Simulation summary

At the DFT-r2SCAN level, an O vacancy holding one H in amorphous In-Ga-Zn oxide (In:Ga:Zn = 1:3:6) (charge -1, with H bonded to Ga at 1.54 Å, and 2.82 Å from the nearest O) (remark: a learned potential made the glass; this method's wavenumbers just missed their lab check) shows a highest hydrogen mode frequency, harmonic of 1964 cm^-1 and a q_Bader(H) of -0.37 e. At the CCSD(T)//ωB97X-D3(BJ) level, GeHCl → GeCl + H (gas phase) (remark: not checked against measurements) shows a bond dissociation energy at 0 K of 2.80 eV. According to rev-vdW-DF2, interstitial hydrogen just below the silicon-terminated (110) surface of Mo₃Si (energetically most favourable site 2.15–4.3 Å into the slab, at 1.5 H atoms per square nanometre) has a h_H above the clean-surface top atomic plane of -4.11 Å, a nearest-neighbor H–Mo distance of 1.79 Å and a Bader charge of the hydrogen atom of -0.46 e. According to optB86b-vdW on r²SCAN geometries, a lanthanum-on-scandium substitution in ScAl₃ (space group Pm3̄m, No. 221) (remark: not checked against measurements) has a La impurity formation energy, referenced to bulk La and bulk Sc of 1.19 eV. According to ωB97M-V//ωB97X-D3(BJ), the gas-phase dissociation Mo(CO)(PH3)⁺ → Mo(PH3)⁺ + CO (remark: not checked against measurements) has a dissociation energy D_0 of 1.05 eV. According to DFT-r2SCAN, Mg-doped, O-deficient tetragonal ZrO₂ (P42/nmc) with Mg on 3.12% of cation sites and compensating vacancies on 1.56% of O sites (lattice-matched to the polar phase's (111) plane under +1% biaxial strain, own minimum-energy orientation, cation disorder from a single Zr₃₁MgO₆₃ SQS) (remark: the same calculation in r2SCAN+rVV10 missed its lab check) has an energy referenced to the polar Pca21 film of 17.5 meV per formula unit. According to rev-vdW-DF2//r²SCAN+rVV10, the etch step (*Ge)SiF3 → *GeF + SiF2(g) (SiF2 leaving; once the site has reacted with 2 F2; Ge in place of three of the site's Si neighbours) on Si(100)-(2×1), with one F on each dimer atom (1.18 nm² cell) (remark: not checked against measurements) has a surface reaction energy before product desorption of 2.41 eV. At the DFT-PBEsol level, diffusive transport of boron along the Σ3[11̄0](111) symmetric tilt GB in molybdenum (bcc) (remark: the same calculation in r2SCAN missed its lab check) shows a segregation energy, E_seg, with respect to the most stable bulk site in Mo (negative for attraction) of -2.79 eV. According to LAK on r²SCAN geometries, an In atom (bonded to 6 O; 3.19 Å from the defect) at interstitial H (charge -1; as H on metal; nearest metals Ga at 1.6 Å, Zn at 1.8 Å, Zn at 2.5 Å, Ga at 2.6 Å and Zn at 2.7 Å) in melt-quenched amorphous InGaZnO₄ (quench rate 3 K/ps) (remark: such values missed their lab check, which had only other elements; a learned potential made the glass; usually not the lowest form at this charge) has a C_Q(¹¹⁵In) of 299 MHz. At the r²SCAN + SOC + Boltzmann transport level, Pd2In3 (space group P-3m1) (remark: the same calculation in r2SCAN missed its lab check) shows a phonon-limited electrical resistivity along a at 373 K of 9.94 micro-ohm cm, an electrical resistivity due to phonon scattering at 373 K, current along c of 15.3 micro-ohm cm and a phonon-limited electrical resistivity at 373 K, averaged over directions of 11.3 micro-ohm cm. According to HSE06 ΔSCF on r²SCAN+rVV10 geometries, a surface O atom (bonded to H and Hf, and to Al of the adsorbate; accepting an H bond from O; level with the adsorbate-free surface's top heavy atom) beside intact adsorbed AlMe3 on (1̄11)-oriented monoclinic HfO₂ after surface hydroxylation (2.3 × 10¹⁴ terminal and 2.3 × 10¹⁴ bridging OH groups/cm²) (adsorbate coverage of 0.76 per nm²) (remark: its lab check passed, but had no case like this) has an O 1s core-level binding energy (CLBE, from the surface's pre-adsorption vacuum level, aligned to one measured peak) of 537.32 eV and an E_B(O 1s) − E_B(substrate O 1s) of 2.12 eV. According to DFT-r2SCAN, a Zn atom (bonded to 4 O; 2.99 Å from the defect) at interstitial H (charge +1; as a hydroxyl; nearest metals Zn at 2.3 Å, In at 2.3 Å, Zn at 2.4 Å, Ga at 2.7 Å and Zn at 3.0 Å) in amorphous InGaZnO_x (In/Ga/Zn molar ratio 2/1/3) (remark: not checked against measurements; a learned potential made the glass; without the cell's charged background, about 0.2 eV higher per unit of positive charge; with the core hole its sign may differ) has a ΔE_B(Zn 1s, initial state) with respect to the pristine-film Zn average of 0.15 eV and an initial-state ΔBE(Zn 1s) vs. the same atom without the defect of 0.10 eV. According to r²SCAN+rVV10, an inhibitor layer of pivalic acid (bound by tBuCOOH + OH* → C5H9O2* + H2O) on amorphous SiO₂ surface with an OH density of 4.1 nm⁻² (A = 1.45 nm², θ = 0.7 molecules nm⁻²) (remark: one patch of a glass that a learned potential made; the slab has a lower form) has a mean oxygen-silicon bond length to the surface of 1.65 Å, a mean fragment charge (Bader) for the largest adsorbed piece of a molecule of -0.82 e and a Δμ_z of the cell relative to the uninhibited surface, with z along the outward normal and positive meaning positive end outward of 0.03 e Å. According to a collision-limit estimate on ωB97M(2)//PBE0-D3(BJ) with Lindemann falloff, the gas-phase reaction AlH(CH3)Cl → AlHCl + CH3 (remark: not checked against measurements) has a log k upper limit (base 10, k in s⁻¹) at 300 °C and 100 Pa N₂ of -15.0. According to DFT-r2SCAN, Be/Hf co-substituted AlN in the layered hexagonal phase, kept flat, with cation-site fractions of 4.17% and 4.17%, respectively (0 GPa, Al₄₄Be₂Hf₂N₄₈ quasirandom supercell, single configuration) (remark: the same calculation in HSE06 missed its lab check) has a computed E_gap (counting any defect levels) of 3.5 eV. According to HSE06 on r²SCAN geometries, an O atom (neighbours Zn at 1.95 Å (which has 4 O), In at 2.02 Å (5 O), In at 2.04 Å (4 O); 2.39 Å from the defect) at an O vacancy (charge +2; the missing O was bonded to 3 In and 1 Zn; nearest metals In at 2.3 Å, Zn at 2.5 Å, In at 2.7 Å, In at 3.2 Å and In at 3.3 Å) in amorphous In-Zn oxide (In:Zn = 1:2) (remark: such values missed their lab check; a learned potential made the glass) has a ¹⁷O NMR quadrupolar coupling parameter C_Q of 5.77 MHz and a η (EFG) of 0.43. According to optB88-vdW//r²SCAN+rVV10, HfCl4 adsorbed on clean (100) facet of Cu (1.01 nm² of surface per supercell) (remark: not checked against measurements) has an adsorption energy for molecular (undissociated) adsorption, negative if favourable of -1.16 eV. According to ωB97M-V//ωB97X-D3(BJ), the gas-phase dissociative electron attachment e⁻ + GeHMeCl2 → GeMeCl2 + H⁻ (remark: not checked against measurements) has a thermochemical reaction threshold ΔE(0 K) of 2.62 eV. At the PBE0-D3(BJ) level, the gas-phase reaction AlMe3 + NH3 → AlMe2(NH2) + CH4 shows an imaginary frequency of the transition state (absolute value) of 1417 cm^-1, a length of the N-H bond being cleaved at the first-order saddle point of 1.333 Å, a length of the Al-C bond being cleaved at the first-order saddle point of 2.182 Å, a r‡(C···H), forming of 1.427 Å and a r‡(Al···N), forming of 1.920 Å. At the rev-vdW-DF2 level, the reaction Si2H6* + I* → SiH3SiH2* + HI* on Si-terminated TaSi2(10-12) precovered with 6.5 I per nm² (1.53 nm² cell) (remark: not checked against measurements; the surface itself rearranges; an adsorbed state may be short-lived; the search may have missed a lower arrangement of the layer) shows a ΔE_rxn (species adsorbed separately) of 0.80 eV. According to rev-vdW-DF2 on r²SCAN+rVV10 geometries, one Au atom on free-standing monolayer 1H-WSe2 with a vacancy of one W and three of its Se neighbours (cut from the upper face) (remark: the same calculation in r2SCAN+rVV10 missed its lab check) has a maximum binding energy over all sites, relative to the free atom (positive = bound) of 3.21 eV, a saddle-point energy for permeation relative to the free atom of -2.89 eV, an energy of the most strongly bound site measured from the adatom state on the pristine sheet of -2.35 eV and a saddle-point energy for permeation through the sheet, relative to an adatom on the pristine sheet of -2.03 eV. At the r²SCAN+rVV10 level, an unsupported (110) slab of rutile TiO₂ (space group P42/mnm) containing 4 cation layers ((2×1) cell, 4 H₂O(ads)/38 Å² on each side) (remark: not checked against measurements; some molecules are loosely bound and turn easily; sensitive to the arrangement of H; the k-mesh can miss a band edge) shows an E_ea relative to the bulk conduction-band edge (mean of both sides) of 4.25 eV. According to DFT-r2SCAN, hexagonal wurtzite GaN with compensating cation and N vacancies at sublattice site fractions of 2.08% and 2.08% respectively (Ga₄₇N₄₇ supercell, cell shape and volume relaxed to zero stress) (remark: the same calculation in r2SCAN+rVV10 missed its lab check) has an electronic dielectric constant in the basal plane of 5.61 and an ε_zz^∞ (z ∥ c) of 5.65. According to r²SCAN+rVV10, the reaction Ge-O + H2O → Ge-OH + H-O of one molecule with one Ge-O bond in glassy GeO₂ (at one 1.77 Å bond picked for a low transition state and for a low product, with the attacked Ge bonded to 4 O, and the leaving O to 2 Ge at an angle of 114° to the bond, in the product) (remark: a learned potential made the glass) has a Ge–O distance (attacked atom to leaving atom) of 3.34 Å, a Ge–O_mol distance at the attacked Ge of 1.77 Å, a distance between the attacking molecule's oxygen and the transferring hydrogen of 1.69 Å and an O(leaving)–H(transferred) distance of 0.99 Å. According to r²SCAN with half a core hole, an O atom (neighbours Ga at 1.86 Å (which has 5 O), Ga at 1.89 Å (4 O), Ga at 1.91 Å (5 O); 2.31 Å from the defect) at an O vacancy (charge +2; the missing O was bonded to 4 Ga; nearest metals Ga at 1.9 Å, Ga at 2.1 Å, Ga at 2.4 Å, Ga at 2.6 Å and Ga at 3.1 Å) in non-crystalline Ga₂O₃ (broadening width 1 eV, energies corrected to reproduce the experimental peak in ZnO) (remark: not checked against measurements; a learned potential made the glass) has a X-ray absorption cross-section σ at O K-edge peak 1 of 3 of 1.27 Mb, an O K-edge XAS intensity at the top of peak 2 of 3 (as a cross section) of 1.13 Mb and an O K-edge XAS peak height (absolute cross section, 3rd of 3 peaks) of 0.51 Mb. According to transition-state theory on rev-vdW-DF2//r²SCAN+rVV10, the reaction Mo(C6H6)* + H2 → MoH(C6H6)* + H* (with that H on an atom that held the fragment, with further changes of bonds) on amorphous Si3N4 with 4.3 NH2 and 4.3 NH per nm², carrying the product of Mo(C6H6)2 → Mo(C6H6)* + C6H6 (1.16 nm² cell, gas at 10 Pa) (remark: not checked against measurements; a lower path may exist; its edge-sharing tetrahedra may be unusually reactive; one patch of a glass that a learned potential made; other bonds change too; the precursor's own reaction is doubtful; the slab has a lower form) has a log10 of the reverse rate constant in s⁻¹ at 250 °C of 2.4. At the DFT-PBEsol level, monoclinic (P21/c) HfO2 with Al on 6.25% of the cation sites and Nb on 6.25% of the cation sites (clamped to the polar phase's (001) plane at 0% biaxial strain, in its own lowest orientation, one quasi-random Hf28Al2Nb2O64 cell) (remark: not checked against measurements) shows an average low-frequency dielectric constant at constant strain of 19.6, a static κ normal to the film at fixed strain, long axis out-of-plane, 2-fold axis in-plane of 16.2, an average high-frequency dielectric constant ε_∞ of 5.06, a lowest principal clamped static permittivity ε^S of 16.0, an intermediate principal static dielectric constant at constant strain of 21.4 and a highest principal static relative permittivity at constant strain of 21.4. According to DFT-r2SCAN, the (0001) I2 intrinsic stacking fault in BeO (space group P6₃mc, No. 186) (remark: this method missed its lab check) has a planar fault energy of 75.6 mJ/m² and an unrelaxed fault energy of 77.0 mJ/m². At the optB88-vdW//rev-vdW-DF2 level, c-[C(C(C)(CH₃))CHCHC(C)CHCH]* + O* → c-[C(C(C)(CH₃))CHCC(C)CHCH]* + OH* on Ru(101̄1) (remark: not checked against measurements) shows a ΔE_rxn (species adsorbed separately) of 0.67 eV. At the ωB97M-V//ωB97X-D3(BJ) level, gaseous Ge(NHMe) (name: (methylamido)germanium) (remark: not checked against measurements) shows an ionization energy (adiabatic) of 6.58 eV. At the ωB97M-V//ωB97X-D3(BJ) level, the gas-phase ion-pair formation e⁻ + SiHMe(OEt) → SiH(OEt)⁺ + CH3⁻ + e⁻ (remark: not checked against measurements) shows a thermochemical reaction threshold ΔE(0 K) of 10.38 eV. At the r²SCAN+rVV10 level, the reaction SiMe3(NMe2) → C5H14NSi* + H* (by C-H scission, with the H going to the surface's N; SiMe3(NMe2) = (dimethylamino)trimethylsilane) on bare TiN(100) (1.16 nm² cell) shows a QTAIM charge of the reacting Ti atom at the transition state of 1.87 e, a QTAIM charge of the reacting N atom at the transition state of -1.74 e, a QTAIM charge of the reacting C atom at the transition state of -1.20 e and a QTAIM charge of the reacting H atom at the transition state of 0.35 e.